Computed values

1. bixbyite indium sesquioxide, migration of the gold interstitial, q = +3: CCSD(T) embedded in RPA+ (remark: this method missed its lab check) E_mig for diffusion in three dimensions 1.61 eV
2. Sr6Sc2Al4O15 (C2), Mg on Al's site, site 4c at 0.19 0.04 0.76: r²SCAN with HSE06 band edges (remark: further charges may be stable) (0/-1) CTL above the VBM 1.39 eV, (0/-1) CTL below the CBM 4.39 eV
3. BaAl2Ge2 (Pnma), (100) surface, ending in half a plane of Ba over Ge: r2SCAN work function Φ 2.49 eV
4. Lu3Ga5O12 garnet, V_Lu center: r²SCAN with HSE06 band edges unpaired-electron count n_unp at a net charge of -2 1, unpaired-electron count n_unp at a net charge of -3 0.00